1. CoMoAs2 (P63/mmc): PBEsol lowest optical phonon frequency at Γ (imaginary shown as negative) 112.2 cm⁻¹
2. GaAl4Se7 (Pmn21, orthorhombic), neutral Al_Se defect (site 1 of 4), periodic cell with 24 atoms: r2SCAN mean outward NN displacement Δr around the defect -0.426 Å, maximum host-atom displacement 0.945 Å
3. La2Pd3Zn6 (P-62m), (10-10) surface, 6.6 Å film: HSE06 density of states N(E) averaged over approximately E_F ± 0.2 eV 0.472 states/eV per atom
4. Cd2SnBr6 (C2/m, monoclinic), isolated sheet, 2-layer: r²SCAN+D3(BJ) cleaving energy 0.19 J/m2
5. NaAsS2 (C2/c, monoclinic), (001) slab, t_film = 11.0 Å: HSE12 (remark: doubtful: it includes the strain energy of another functional's geometry) γ_surf 0.08 J/m2
6. MgYAuAg, (110)-oriented film, around 7 angstroms thick, outermost silver swapped out for copper: HSE06 density of states N(E) averaged over approximately E_F ± 0.2 eV 0.466 states/eV per atom
7. YTlSeTe (P-6m2, hexagonal), (11-20) slab, t_film = 6.3 Å: HSEsol theoretical VBM–CBM gap 1.98 eV
8. Ir4Ga3Al (P4/mmm), neutral H interstitial, 32-atom cell, from the pure elements: r²SCAN+SOC (remark: doubtful: it includes the strain energy of another functional's geometry) ΔE_f 1.18 eV
9. SrPtAl6 (P4/mmm, tetragonal), Pd_Pt defect, 1 of 4 replaced: r2SCAN unit-cell edge length a 4.338 Å, lattice constant c 8.487 Å, average nearest-neighbor distance at the 8-coordinate dopant site 2.578 Å, relative change in volume per atom 0.003 %
10. In2Al3Sb5 (Imm2, orthorhombic), (100) slab, t_film = 8.9 Å: HSE06 theoretical direct band gap 1.407 eV
11. SiGe3C4 (Cm, monoclinic): GFN1-xTB (tight binding) (remark: doubtful: it includes the strain energy of another functional's geometry) mixing energy relative to SiC and GeC in the P63mc structure -58.91 meV atom⁻¹
12. Pt3CuAl6 (P3m1, trigonal), neutral B_i defect, periodic cell with 40 atoms: LDA density of states N(E) averaged over approximately E_F ± 0.4 eV 0.192 states/eV per atom